| compound | space group | case | theory | remark | result |
|---|---|---|---|---|---|
| monoclinic AlSc3YN5 | Cm | Mn_{Sc} (site 3 of 3), 1-in-9 replacement | MACE-MPA-0 (machine-learned potential) | - | energy of substitution 3.33 eV |
| rhombohedral CsGeBr3 | R3m | In substituting for Ge, 1 in 7 | SCAN | - | calculated largest gap near E_F 0.556 eV; calculated ε(lowest unoccupied) − ε(highest occupied) 0.000 eV |
| paraguanajuatite (Bi2Se3) | - | 2D sheet, 1 monolayer | PBE+D3 | - | EA 4.99 eV |
| double perovskite WZnBa2O6 | - | neutral W_{Zn}, 40-atom cell, chemical potentials of the pure elements | LAK | doubtful: it includes the strain energy of another functional's geometry | E_form 1.95 eV |